First-principles data

Task: estimate the harmonic transition-state theory on r2SCAN+rVV10//rev-vdW-DF2 result for the reaction Rh(acac)(cod)* + O* → Rh(cyclo[CCH2CH2CHCHCH2CH2CH])(acac)* + OH* on Rh(100) (acac: acetylacetonate, cod: 1,5-cyclooctadiene) (remark: the same calculation in rev-vdW-DF2 missed its lab check on barriers).
Answer: log10 of the forward reaction rate per site in s⁻¹ at unit coverages and 200 °C 7.7, log10 of the forward reaction rate per site in s⁻¹ at unit coverages and 300 °C 8.5, log10 of the forward reaction rate per site in s⁻¹ at unit coverages and 400 °C 9.1 and log10 of the reverse rate constant in s⁻¹ at 300 °C, per site at unit coverages 2.2